Calculated properties

SevenNet-0 (machine-learned potential) run on NbPdS6Ta, sheet finished: mixing enthalpy ΔH_mix with respect to Ta2PdS6 and Nb2PdS6 in the same 2D structure = -1.126 meV/atom